Computed values

When La2Zn2InGa [P3m1] is calculated with DFT-r2SCAN, the onset of interband transitions is 0.36 eV, the absorptance averaged over the solar spectrum in the opaque limit is 42 %, the visible transmittance T_vis at a film thickness of 10 nm is 21 %, the width of the hyperbolic frequency range is 0.00 eV and the mean imaginary part of the interband dielectric function from 800 to 2500 nm is 35. We ran DFT-r2SCAN on TaCoRhGa intermetallic [F-43m] and found that its onset of interband transitions is 0.87 eV, its absorptance averaged over the solar spectrum in the opaque limit is 49 %, its visible transmittance T_vis at a film thickness of 10 nm is 15 % and its mean imaginary part of the interband dielectric function from 800 to 2500 nm is 11. When the gold tantalum sulfide AuTaS2 [P-6m2] is calculated with DFT-r2SCAN, the onset of interband transitions is 0.86 eV, the absorptance averaged over the solar spectrum in the opaque limit is 60 %, the visible transmittance T_vis at a film thickness of 10 nm is 30 %, the width of the hyperbolic frequency range is 0.00 eV and the mean imaginary part of the interband dielectric function from 800 to 2500 nm is 3.6. When the gold niobium selenide AuNbSe2 [P63/mmc] is calculated with DFT-r2SCAN, the onset of interband transitions is 0.61 eV, the absorptance averaged over the solar spectrum in the opaque limit is 61 %, the visible transmittance T_vis at a film thickness of 10 nm is 44 %, the width of the hyperbolic frequency range is 0.00 eV and the mean imaginary part of the interband dielectric function from 800 to 2500 nm is 8.2. We ran r²SCAN+rVV10 on germanium phosphide [R-3m] and found that its onset of interband transitions is 1.88 eV, its absorptance averaged over the solar spectrum in the opaque limit is 66 %, its visible transmittance T_vis at a film thickness of 10 nm is 47 %, its width of the hyperbolic frequency range is 0.00 eV and its mean imaginary part of the interband dielectric function from 800 to 2500 nm is 0.03. We ran r²SCAN+rVV10 on TiMo2Se2S4 [P3m1] and found that its onset of interband transitions is 0.41 eV, its absorptance averaged over the solar spectrum in the opaque limit is 64 %, its visible transmittance T_vis at a film thickness of 10 nm is 41 %, its width of the hyperbolic frequency range is 0.00 eV and its mean imaginary part of the interband dielectric function from 800 to 2500 nm is 6.2. When the calcium magnesium germanide Ca3Mg4Ge4 [Immm] is calculated with DFT-r2SCAN, the onset of interband transitions is 0.45 eV, the absorptance averaged over the solar spectrum in the opaque limit is 52 %, the visible transmittance T_vis at a film thickness of 10 nm is 15 %, the width of the hyperbolic frequency range is 0.01 eV and the mean imaginary part of the interband dielectric function from 800 to 2500 nm is 2.6. When the strontium gallium tin phosphide Sr2GaSnP [P21/m] is calculated with r²SCAN+rVV10, the onset of interband transitions is 0.69 eV, the absorptance averaged over the solar spectrum in the opaque limit is 61 %, the visible transmittance T_vis at a film thickness of 10 nm is 39 %, the width of the hyperbolic frequency range is 0.00 eV and the mean imaginary part of the interband dielectric function from 800 to 2500 nm is 8.7. We ran r²SCAN+rVV10 on TiW2Se2S4 [P3m1] and found that its onset of interband transitions is 0.39 eV, its absorptance averaged over the solar spectrum in the opaque limit is 67 %, its visible transmittance T_vis at a film thickness of 10 nm is 52 %, its width of the hyperbolic frequency range is 0.00 eV and its mean imaginary part of the interband dielectric function from 800 to 2500 nm is 5.8. We ran DFT-r2SCAN on Sc2MgBi intermetallic [P4/mmm] and found that its onset of interband transitions is 0.37 eV, its absorptance averaged over the solar spectrum in the opaque limit is 46 %, its visible transmittance T_vis at a film thickness of 10 nm is 21 %, its width of the hyperbolic frequency range is 0.00 eV and its mean imaginary part of the interband dielectric function from 800 to 2500 nm is 20. We ran DFT-r2SCAN on LaPdScSe3 [P21/m] and found that its onset of interband transitions is 0.79 eV, its absorptance averaged over the solar spectrum in the opaque limit is 65 %, its visible transmittance T_vis at a film thickness of 10 nm is 37 %, its width of the hyperbolic frequency range is 0.00 eV and its mean imaginary part of the interband dielectric function from 800 to 2500 nm is 1.9. When Li3TbBi2 intermetallic [P-3m1] is calculated with DFT-r2SCAN, the onset of interband transitions is 1.03 eV, the absorptance averaged over the solar spectrum in the opaque limit is 56 %, the visible transmittance T_vis at a film thickness of 10 nm is 31 %, the width of the hyperbolic frequency range is 0.00 eV and the mean imaginary part of the interband dielectric function from 800 to 2500 nm is 3.5. We ran DFT-r2SCAN on ordered Ba0.75Ca0.25B6 [P4/mmm] and found that its onset of interband transitions is 1.91 eV, its absorptance averaged over the solar spectrum in the opaque limit is 71 %, its visible transmittance T_vis at a film thickness of 10 nm is 56 %, its width of the hyperbolic frequency range is 0.00 eV and its mean imaginary part of the interband dielectric function from 800 to 2500 nm is 0.04. We ran r²SCAN+rVV10 on KTlTe5 [Cm] and found that its onset of interband transitions is 0.49 eV, its absorptance averaged over the solar spectrum in the opaque limit is 52 %, its visible transmittance T_vis at a film thickness of 10 nm is 22 %, its width of the hyperbolic frequency range is 0.00 eV and its mean imaginary part of the interband dielectric function from 800 to 2500 nm is 13. When Tl2SbSe3 [C2/m] is calculated with r²SCAN+rVV10, the onset of interband transitions is 0.35 eV, the absorptance averaged over the solar spectrum in the opaque limit is 50 %, the visible transmittance T_vis at a film thickness of 10 nm is 16 %, the width of the hyperbolic frequency range is 0.00 eV and the mean imaginary part of the interband dielectric function from 800 to 2500 nm is 16. We ran r²SCAN+rVV10 on the scandium gallium telluride ScGaTe2 [R-3m] and found that its onset of interband transitions is 1.12 eV, its absorptance averaged over the solar spectrum in the opaque limit is 58 %, its visible transmittance T_vis at a film thickness of 10 nm is 22 %, its width of the hyperbolic frequency range is 0.00 eV and its mean imaginary part of the interband dielectric function from 800 to 2500 nm is 1.1.